Computed values

We ran N12 on the (112̄0) surface plane of Al₅PSb₄ (space group R3m, rhombohedral) (d_slab = 6.4 Å) and found that its electron affinity is 4.68 eV.
We ran SevenNet-l3i5 (machine-learned potential) on O at the N position (O_N) (next to 6 Ta) in Ta₂Nb₄C₃N₃ (space group P3̄m1, trigonal) (1 out of 12) and found that its energy of substitution is -0.77 eV.
When the (101) surface plane of MgMn₂Rh₃ (space group P4/mmm, tetragonal) (d_slab = 11.4 Å) is calculated with PBEsol, the electronic DOS in a window of about ±0.2 eV centered on the Fermi energy is 0.858 states/eV per atom, the DOS spin polarization near E_F is 53.34 % and the largest on-site spin moment is 3.925 Bohr magnetons.
When Cl at the O position (Cl_O) (next to 4 Mg and 2 Ni) in MgNiO₂ (space group Pmmm, orthorhombic) (1 out of 24) is calculated with r²SCAN+rVV10 (remark: doubtful: it includes the strain energy of another functional's geometry), the energy of substitution is 5.16 eV.
When the (100) surface of LaMn2SiN (space group Cmcm) (5.7 Å film) is calculated with PBEsol (remark: not the ground state), the magnetic moment is 0.75 μ_B/atom.
We ran PBEsol on a (110) film of VRu (about 13 Å thick) and found that its work function Φ is 4.75 eV.
When the (110) surface of Au2AgAl (space group P4/mmm) (4.4 Å film) is calculated with HSE06, the work function Φ is 4.40 eV.
We ran HSE06 on the (010) surface plane of Ti₃Ir₂NiIn₂Al (space group Amm2, orthorhombic) (d_slab = 12.6 Å) and found that its electronic DOS in a window of about ±0.2 eV centered on the Fermi energy is 0.456 states/eV per atom.